Simulation summary

[r2SCAN meta-GGA] Hf8N15Sc6 (space group I4/m): bulk modulus B = 242 GPa
[r2SCAN+rVV10] Ag3TaSe4 (space group P-43m): V/N = 29.1 Å³/atom
[r2SCAN meta-GGA] Ir2S3Si3 (space group R-3): formation enthalpy = -0.74 eV atom⁻¹
[r2SCAN meta-GGA] Mg9In14GeS32 (space group P1): V/N = 22.2 Å³/atom
[r2SCAN meta-GGA] NiCo3Sn6Te6 (space group R-3), (10-11) surface, slab: large: F adsorption energy (r2SCAN) = -0.93 eV
[HSE06 hybrid DFT] Li3S4V (space group I-42m): calculated band-gap energy = 2.62 eV
[HSE06 hybrid DFT] Ga23TaB8N32 (space group P1): V/N = 10.5 Å³/atom
[DFT (PBEsol)] Hf3N6Ti2 (space group R-3m): magnetization M = 0.00 μB per atom